{"compound": "InPdAu₂", "space_group": "I4̄m2", "method": "SevenNet-0 (machine-learned potential)", "c44 [GPa]": 15.30, "Poisson's ratio (Voigt–Reuss–Hill average)": 0.451, "longitudinal wave velocity of the polycrystalline aggregate [km/s]": 3.204, "shear sound speed (polycrystalline) [km/s]": 0.956, "elastic-constant Debye temperature TD [K]": 123.6}
{"compound": "Ag₂CuSc", "space_group": "P4mm", "method": "SevenNet-0 (machine-learned potential)", "c44 [GPa]": 21.00, "Poisson's ratio (Voigt–Reuss–Hill average)": 0.407}
{"compound": "Mn₂Ge₂STe₃", "space_group": "R3m", "method": "MACE-MPA-0 (machine-learned potential)", "remark": "not the ground state", "c44 [GPa]": 19.51, "Poisson's ratio (Voigt–Reuss–Hill average)": 0.321, "longitudinal wave velocity of the polycrystalline aggregate [km/s]": 3.529, "shear sound speed (polycrystalline) [km/s]": 1.813, "elastic-constant Debye temperature TD [K]": 210.1}
{"compound": "VZr₅N₆", "space_group": "P3̄m1", "method": "PET-OMAD-S (machine-learned potential)", "remark": "not the ground state", "c44 [GPa]": 179.8, "Poisson's ratio (Voigt–Reuss–Hill average)": 0.276, "longitudinal wave velocity of the polycrystalline aggregate [km/s]": 7.625, "shear sound speed (polycrystalline) [km/s]": 4.243, "elastic-constant Debye temperature TD [K]": 628.5}
{"compound": "MgZn3Se3Te", "space_group": "P3m1", "method": "PET-OMAD-S (machine-learned potential)", "c44 [GPa]": 17.26, "Poisson's ratio (Voigt–Reuss–Hill average)": 0.325, "longitudinal wave velocity of the polycrystalline aggregate [km/s]": 4.092, "shear sound speed (polycrystalline) [km/s]": 2.084, "elastic-constant Debye temperature TD [K]": 238.7}
{"compound": "La3InS6", "space_group": "R3", "method": "SevenNet-0 (machine-learned potential)", "c44 [GPa]": 16.14, "Poisson's ratio (Voigt–Reuss–Hill average)": 0.382, "longitudinal wave velocity of the polycrystalline aggregate [km/s]": 4.266, "shear sound speed (polycrystalline) [km/s]": 1.863, "elastic-constant Debye temperature TD [K]": 206.7}
{"compound": "OsFrF₆", "space_group": "R3̄", "method": "HISS", "c44 [GPa]": 3.02, "largest on-site spin moment [μB]": 1.780, "Poisson's ratio (Voigt–Reuss–Hill average)": 0.177, "longitudinal wave velocity of the polycrystalline aggregate [km/s]": 1.529, "shear sound speed (polycrystalline) [km/s]": 0.958, "elastic-constant Debye temperature TD [K]": 115.1}
{"compound": "In₆NP₂As₃", "space_group": "P3m1", "method": "GFN1-xTB (tight binding)", "c44 [GPa]": 12.26, "Poisson's ratio (Voigt–Reuss–Hill average)": 0.371, "empirical Vickers hardness estimate [GPa]": 2.461, "longitudinal wave velocity of the polycrystalline aggregate [km/s]": 3.845, "shear sound speed (polycrystalline) [km/s]": 1.739, "elastic-constant Debye temperature TD [K]": 198.6}